ordered In0.5GaAl0.5O3 (R3) (R3 order with 46% unlike pairs) was studied in PBEsol+D3 (remark: doubtful: it includes the strain energy of another functional's geometry), where its energy relative to the R3 order with 100% unlike pairs equals 30.41 meV/atom.

Al2GaScO6 (R3) (R3 order with 75% unlike pairs) was studied in GGA-PBE (remark: doubtful: it includes the strain energy of another functional's geometry), where its energy relative to the R3 order with 100% unlike pairs equals 12.00 meV/atom.

Within GGA-PBEsol, ordered LiTa0.5Nb0.5O3 (R3) (R3 order with 54% unlike pairs) is found to have an energy relative to the R3 order with 100% unlike pairs of 89.34 meV/atom.

Within LAK, ScLuY2O6 (R3) (R3 order with 23% unlike pairs) (remark: doubtful: it includes the strain energy of another functional's geometry) is found to have an energy relative to the R3 order with 100% unlike pairs of 15.77 meV/atom.